[DFT-HSE06] one F atom replacing one O atom in a-Ga2O3, O site, d(Ga–O) = 1.82, 1.91, 1.95 Å in the defect-free cell (remark: a learned potential made the glass; not checked against measurements; one site in one model): Fermi level, counted upwards from the conduction band minimum, at which the ion takes two electrons and parts into a neutral O vacancy and a distant ion (charge +1) = 0.21 eV
[HISS] substitutional F at the O site in amorphous InGaZnO4 quenched at 270 K/ps, threefold O site in the pristine host, with Ga at 1.82 Å and In at 2.14 and 2.32 Å (remark: a learned potential made the glass; not checked against measurements; one site in one model): Fermi level, counted upwards from the conduction band minimum, at which the ion takes two electrons and parts into a neutral O vacancy and a distant ion (charge +1) = 0.05 eV
[HSE06 (relaxed in HSE06)] substitutional Cl on the O site in amorphous In-Ga-O (In:Ga = 1:5), averaged over sites (remark: a learned potential made the glass; not checked against measurements; the sites that gave a value needn't be typical): Fermi level, counted upwards from the conduction band minimum, at which the ion takes two electrons and parts into a neutral O vacancy and a distant ion (charge +1) = 0.44 eV
[DFT-r2SCAN] fluorine substituting for oxygen in amorphous indium gallium zinc oxide (In:Ga:Zn = 3:1:1), O site originally coordinated by three Zn (1.96, 2.06, 2.14 Å) and one In (2.08 Å) (remark: a learned potential made the glass; not checked against measurements; one site in one model): Fermi level, counted upwards from the conduction band minimum, at which the ion takes two electrons and parts into a neutral O vacancy and a distant ion (charge +1) = 0.98 eV
[DFT-r2SCAN] substitutional F on the O site in amorphous Ga-Zn-O (Ga:Zn = 1:1), oxygen position formerly bound to one gallium (1.91 Å) and three zinc atoms (1.98, 2.00, 2.02 Å) (remark: a learned potential made the glass; not checked against measurements; one site in one model): Fermi level, counted upwards from the conduction band minimum, at which the ion takes two electrons and parts into a neutral O vacancy and a distant ion (charge +1) = 0.99 eV
[HISS] substitutional F on the O site in amorphous In-Zn-O (In:Zn = 2:1), O site, d(In–O) = 2.04, 2.05, 2.11 Å in the defect-free cell (remark: a learned potential made the glass; not checked against measurements; one site in one model): Fermi level, counted upwards from the conduction band minimum, at which the ion takes two electrons and parts into a neutral O vacancy and a distant ion (charge +1) = 0.24 eV